Simulation summary

According to rVV10, TiSeHI (space group #160) has an elastic stiffness c13 of 12.35 GPa, an elastic stiffness c33 of 49.92 GPa, an elastic stiffness c44 of 9.21 GPa and a ν (Hill average) of 0.281.

According to GGA-PBEsol, ordered AlP0.25As0.5Sb0.25 (space group #111) has an elastic stiffness c13 of 52.61 GPa, an elastic stiffness c33 of 104.0 GPa, an elastic stiffness c44 of 48.24 GPa, a ν (Hill average) of 0.273, an empirical Vickers hardness estimate of 5.637 GPa and a longitudinal sound velocity vl (polycrystalline) of 5.769 km s⁻¹.

According to GGA-PBEsol, Hf2PdN (space group #160) has an elastic stiffness c13 of 122.6 GPa, an elastic stiffness c33 of 362.4 GPa, an elastic stiffness c44 of 64.01 GPa, a Drude plasma energy ħω_p averaged over directions of 3.375 eV, a ħω_p,ab of 3.950 eV and a Drude plasma energy ħω_p along the c axis of 1.726 eV.

At the GGA-PBEsol level, Cd2Zn5Te7 (space group #160) shows an elastic stiffness c13 of 28.38 GPa, an elastic stiffness c33 of 90.31 GPa, an elastic stiffness c44 of 16.79 GPa, a ν (Hill average) of 0.313, a longitudinal sound velocity vl (polycrystalline) of 3.561 km s⁻¹ and a shear sound speed (polycrystalline) of 1.859 km s⁻¹.